Simulation summary

Fe2TaVO6 (space group R3) was studied in r²SCAN, where its net moment equals 0.20 μB per atom.
Within r²SCAN, RbPt₃Hg₅ (space group No. 191) is found to have a net moment of 0.00 μB per atom.